DFT results

| compound | space group | case | functional | result | experiment |
|---|---|---|---|---|---|
| Nb2CoIr3 | R-3m | - | SevenNet-0 (machine-learned potential) | volume 15.1 Å³/atom | - |
| MgZnO2 | P-4m2, tetragonal | -4.5% biaxial strain in (001), no Poisson relaxation | LDA | energy relative to the unstrained structure 48.81 meV atom⁻¹; avg. in-plane stress (+ = tension) -16.64 GPa | - |
| LaYPd2 | Fm-3m, cubic | lattice parameters set to LaYAg2 values | PBEsol+DMFT | calculated VBM–CBM gap 0.00 eV | - |
| Ti2NbSn | Fm-3m, cubic | - | rMS-RPBEl | near-Fermi-level density of states (DOS, window half-width ≈ 0.2 eV) 0.750 states/eV per atom; avg. Fermi velocity v_F 3.325 10⁵ m/s | - |
| SrGeO2 | Pmmn | - | PBEsol | volume 18.9 Å³/atom | - |
| Sc4Hf2AlInC2 | I4/mmm | - | HSE06 | near-Fermi-level density of states (DOS, window half-width ≈ 0.4 eV) 0.323 states/eV per atom; Voigt–Reuss–Hill shear modulus 101.8 GPa; aggregate Young's modulus Y (VRH) 239.3 GPa; maximum zone-centre vibrational frequency of the computational cell 580.6 cm-1; E_mix (ref. Sc2HfInC and Sc2HfAlC, both P4/mmm) 1.343 meV atom⁻¹; isotropic Poisson ratio (VRH) 0.175 | - |
| Li2TlAsI6 | R-3 | - | HSE06 | calculated VBM–CBM gap 2.63 eV | - |
| GaAlNAs | R3m, rhombohedral | +2.4% shear, axes [0001] and [11-20] | r²SCAN | calculated VBM–CBM gap 0.00 eV | - |
| rock-salt InSe | Fm-3m | - | r2SCAN+D3(BJ) | density ρ 6.514 g/cc; mean NN distance 2.912 Å; lattice parameter a 5.825 Å; minimum In–neighbor distance d_min 2.912 Å | InSe (phase not stated): density = 5.55 g/cm³ |
| ScPdCuGe2 | I-4m2, tetragonal | biaxial ε_∥ = -3.6%, (001) plane | r2SCAN+D3(BJ)-ATM | calculated VBM–CBM gap 0.00 eV | - |
| Sc3Pt2 | P-3m1, trigonal | - | PET-OMat-S (machine-learned potential) | second-order elastic constant C44 49.37 GPa; isotropic Poisson ratio (VRH) 0.327; polycrystalline longitudinal sound velocity 4.379 km/s; S-wave velocity of the polycrystalline material 2.222 km/s; Debye temperature Θ_D from the average sound velocity 270.5 K | - |
| ZrMo3Ge2 | I4mm, tetragonal | - | PBEsol | (ρλ)_c 19.67 10⁻¹⁶ Ω m² | - |